DFT results

r²SCAN run on La₂ZnO₄ [I4/mmm, #139] finished: formation energy = -3.0 eV per atom
GGA-PBEsol run on ScFe₂Ge [P6₃/mmc, #194] finished: density = 6.38 g/cm³, energy above competing phases = 223 meV/atom, states at Fermi level = 0.73 per eV per atom